crystal; case; functional; remark; A_vdW/A_surface, with A_vdW the area covered by the molecules' van der Waals spheres; largest pinhole diameter [Å]; mean height of the topmost atoms of the molecules above the surface [Å]
amorphous SiO2 with 4.1 OH per nm²; inhibitor layer of phenol (bound by phenol + OH* → C6H5O* + H2O), 1.45 nm² cell, 0.7 molecules per nm²; r2SCAN+rVV10; "one patch of a glass that a learned potential made; the slab has a lower form; this layer may not form"; 0.19; 9.8; 3.2